Simulation summary

crystal, functional, G (polycrystalline average) [GPa], effective isotropic Young modulus Y [GPa], isotropic Poisson ratio ν, C11 [GPa], C12 [GPa], C13 [GPa]
post-perovskite CaPtO₃, r²SCANh, 84.7, 219, 0.293, 393, 105, 70.6